Calculated properties

With r²SCAN, we obtain for WTiB2 (space group Amm2) a total magnetic moment per atom of 0.00 μ_B/atom. Calculations on CrYTeO6 (space group P-31c) with r²SCAN yield a total magnetic moment per atom of 0.00 μ_B/atom.